First-principles data

PBE0-D3(BJ)//ωB97X-D3(BJ) run on the gas-phase dissociative ionization e⁻ + GaCl3(thf) → GaCl2(thf) + Cl⁺ + 2 e⁻, thf: tetrahydrofuran (remark: not checked against measurements) finished: thermodynamic threshold (T = 0 K) = 17.39 eV
PBE0-D3(BJ)//ωB97X-D3(BJ) run on the gas-phase dissociative electron attachment e⁻ + Si(NMe2)3 → Si(NMe2)2 + NMe2⁻ (remark: not checked against measurements) finished: thermodynamic threshold (T = 0 K) = 1.64 eV
CCSD(T)//ωB97X-D3(BJ) run on electron-impact dissociative attachment of AsOCl₂ gas forming AsOCl and Cl⁻ (remark: not checked against measurements) finished: thermodynamic threshold (T = 0 K) = -2.39 eV
r²SCAN-D4//ωB97X-D3(BJ) run on gas-phase dissociative electron attachment e⁻ + TiCp2Me → TiCpMe⁻ + Cp (remark: not checked against measurements; a ground state's spin is unsure) finished: thermodynamic threshold (T = 0 K) = 3.48 eV
PBE0-D3(BJ)//ωB97X-D3(BJ) run on SnF(NH₂)₂⁻ formation by electron attachment to gas-phase SnF₂(NH₂)₂ with loss of a neutral fluorine atom (remark: not checked against measurements) finished: thermodynamic threshold (T = 0 K) = 2.26 eV
r²SCAN-D4//ωB97X-D3(BJ) run on gas-phase ion-pair formation e⁻ + Rh(allyl)(CO)2 → Rh(allyl)(CO)⁻ + CO⁺ + e⁻ (remark: not checked against measurements) finished: thermodynamic threshold (T = 0 K) = 14.97 eV
r²SCAN-D4//ωB97X-D3(BJ) run on WCl₄ + Cl⁺ + 2e⁻ channel in the electron ionization of gas-phase WCl₅ (remark: not checked against measurements) finished: thermodynamic threshold (T = 0 K) = 15.95 eV
ωB97M-V//ωB97X-D3(BJ) run on gas-phase dissociative electron attachment e⁻ + Co(allyl)(CO) → Co(CO)⁻ + allyl (remark: not checked against measurements; spin-contaminated) finished: thermodynamic threshold (T = 0 K) = 2.03 eV
B2GP-PLYP-D3(BJ)//ωB97X-D3(BJ) run on the gas-phase dissociative ionization e⁻ + AsOF → AsO + F⁺ + 2 e⁻ (remark: not checked against measurements) finished: thermodynamic threshold (T = 0 K) = 22.14 eV
r²SCAN-D4//ωB97X-D3(BJ) run on gas-phase dissociative electron attachment e⁻ + TiCl2(NEtMe) → TiCl(NEtMe)⁻ (rearranged) + Cl (remark: not checked against measurements) finished: thermodynamic threshold (T = 0 K) = 4.40 eV
PBE0-D3(BJ)//ωB97X-D3(BJ) run on formation of the SiH₂⁺/SH⁻ ion pair in electron collisions with free SiH₂(SH) molecules (remark: not checked against measurements) finished: thermodynamic threshold (T = 0 K) = 9.81 eV
PBE0-D3(BJ)//ωB97X-D3(BJ) run on gas-phase ion-pair formation e⁻ + SiMe3(CF3) → SiMe2(CF3)⁺ + CH3⁻ + e⁻ (remark: not checked against measurements) finished: thermodynamic threshold (T = 0 K) = 11.20 eV
PBE0-D3(BJ)//ωB97X-D3(BJ) run on gas-phase dissociative electron attachment e⁻ + PH2(NEtMe) → PH2⁻ + NEtMe (remark: not checked against measurements) finished: thermodynamic threshold (T = 0 K) = 1.50 eV
B2GP-PLYP-D3(BJ)//ωB97X-D3(BJ) run on the gas-phase dissociative ionization e⁻ + SiMe3(NHtBu) → SiMe2(NHtBu)⁺ + CH3 + 2 e⁻ (remark: not checked against measurements) finished: thermodynamic threshold (T = 0 K) = 9.13 eV
r²SCAN-D4//ωB97X-D3(BJ) run on ionizing electron–FeF(CO)₃ collision in the gas phase that yields the FeF(CO)₂ cation, a neutral CO fragment and 2 free electrons (remark: not checked against measurements; a ground state's spin is unsure) finished: thermodynamic threshold (T = 0 K) = 9.29 eV
PBE0-D3(BJ)//ωB97X-D3(BJ) run on the gas-phase dissociative electron attachment e⁻ + IrFCl3 → IrCl3⁻ + F (remark: not checked against measurements; a ground state's spin is unsure) finished: thermodynamic threshold (T = 0 K) = -0.11 eV
B2GP-PLYP-D3(BJ)//ωB97X-D3(BJ) run on electron-impact dissociative attachment of PCl₄ gas forming PCl₃ and Cl⁻ (remark: not checked against measurements) finished: thermodynamic threshold (T = 0 K) = -2.59 eV
B2GP-PLYP-D3(BJ)//ωB97X-D3(BJ) run on gas-phase dissociative electron attachment e⁻ + SiEt(NMe2)3 → SiEt(NMe2)2⁻ + NMe2 (remark: not checked against measurements) finished: thermodynamic threshold (T = 0 K) = 3.25 eV
ωB97M-V//ωB97X-D3(BJ) run on MoF₃Cl₂⁻ formation by electron attachment to gas-phase MoF₃Cl₃ with loss of a neutral chlorine atom (remark: not checked against measurements; unsure, as CCSD(T) disagrees) finished: thermodynamic threshold (T = 0 K) = -2.47 eV
B2GP-PLYP-D3(BJ)//ωB97X-D3(BJ) run on gas-phase dissociative ionization e⁻ + GeMe3(OtBu) → GeMe2(OtBu)⁺ + CH3 + 2 e⁻ (remark: not checked against measurements) finished: thermodynamic threshold (T = 0 K) = 9.38 eV
r²SCAN-D4//ωB97X-D3(BJ) run on ionizing electron–Ge(GeH₃)Cl₃ collision in the gas phase that yields the GeCl₃ cation, a neutral GeH₃ fragment and 2 free electrons (remark: not checked against measurements) finished: thermodynamic threshold (T = 0 K) = 11.30 eV
ωB97M-V//ωB97X-D3(BJ) run on reaction ZnBrI(g) + e⁻ → ZnI⁺(g) + Br(g) + 2e⁻ (remark: not checked against measurements) finished: thermodynamic threshold (T = 0 K) = 12.02 eV
r²SCAN-D4//ωB97X-D3(BJ) run on the gas-phase ion-pair formation e⁻ + IMe → C5H7N2⁺ (SMILES [CH2]n1[c-][n+](C)cc1) + H⁻ + e⁻, parent molecule: 1,3-dimethylimidazol-2-ylidene (remark: not checked against measurements) finished: thermodynamic threshold (T = 0 K) = 10.13 eV
r²SCAN-D4//ωB97X-D3(BJ) run on polar dissociation of an isolated SiHF₂I molecule to SiF₂I⁺ and H⁻ by electron impact (remark: not checked against measurements) finished: thermodynamic threshold (T = 0 K) = 11.32 eV
r²SCAN-D4//ωB97X-D3(BJ) run on CFBr₂ + Cl⁺ + 2e⁻ channel in the electron ionization of gas-phase CFClBr₂ finished: thermodynamic threshold (T = 0 K) = 16.05 eV
PBE0-D3(BJ)//ωB97X-D3(BJ) run on the gas-phase dissociative ionization e⁻ + Cu(acac)(CNMe) → Cu(CNMe) + acac⁺ (rearranged) + 2 e⁻, CNMe: methyl isocyanide, acac: acetylacetonato (remark: not checked against measurements) finished: thermodynamic threshold (T = 0 K) = 12.72 eV
ωB97M-V//ωB97X-D3(BJ) run on process e⁻ + Ag(O₂CH) → Ag⁻ + O₂CH (DEA, gas phase) (remark: not checked against measurements) finished: thermodynamic threshold (T = 0 K) = 2.20 eV
B2GP-PLYP-D3(BJ)//ωB97X-D3(BJ) run on reaction InHCl₂(g) + e⁻ → InHCl⁺(g) + Cl(g) + 2e⁻ (remark: not checked against measurements) finished: thermodynamic threshold (T = 0 K) = 11.25 eV
CCSD(T)//ωB97X-D3(BJ) run on the gas-phase dissociative ionization e⁻ + NOI → NI⁺ + O + 2 e⁻ (remark: not checked against measurements) finished: thermodynamic threshold (T = 0 K) = 15.04 eV
B2GP-PLYP-D3(BJ)//ωB97X-D3(BJ) run on gas-phase dissociative ionization e⁻ + InBr3(NCMe) → InBr3⁺ + MeCN + 2 e⁻, NCMe: acetonitrile (remark: not checked against measurements) finished: thermodynamic threshold (T = 0 K) = 11.04 eV
PBE0-D3(BJ)//ωB97X-D3(BJ) run on gas-phase dissociative ionization e⁻ + IrCp(C2H4)2 → IrCp(C2H4)⁺ + C2H4 + 2 e⁻ (remark: not checked against measurements) finished: thermodynamic threshold (T = 0 K) = 9.01 eV
r²SCAN-D4//ωB97X-D3(BJ) run on the gas-phase dissociative ionization e⁻ + InCl2(OPh) → InCl2 + OPh⁺ + 2 e⁻ (remark: not checked against measurements) finished: thermodynamic threshold (T = 0 K) = 10.78 eV